First-principles data

Sc2NbAs3 (I4/mmm) by HSE06 (remark: doubtful: it includes the strain energy of another functional's geometry) → energy of formation -1.17 eV per atom
Sn₂WMoS₈ (P3m1) by LDA (remark: doubtful: it includes the strain energy of another functional's geometry) → energy of formation -0.52 eV per atom
Sr2ZrPdO6 (Fm-3m) by HSE06 → energy of formation -2.47 eV per atom
Al7NP3As3 (R3m) by r2SCAN → energy of formation -0.63 eV per atom